Computed values

| compound | case | theory | remark | O 1s XPS binding energy shift (initial-state approximation) referenced to the mean of all O sites in the defect-free film [eV] | defect-induced initial-state shift in the O 1s binding energy of the same atom [eV] |
|---|---|---|---|---|---|
| amorphous form of InGaZnO4 | O atom (bonded to 1 In, 1 Ga and 2 Zn; 3.27 Å from the defect) at interstitial H (charge -1; as H on metal; nearest metals Zn at 1.6 Å, Ga at 1.9 Å, Zn at 2.7 Å, Zn at 3.0 Å and Zn at 3.6 Å) | DFT-r2SCAN | not checked against measurements; a learned potential made the glass; usually not the lowest form at this charge; without the cell's charged background, about 0.2 eV higher per unit of positive charge; with the core hole its sign may differ | 0.43 | -0.15 |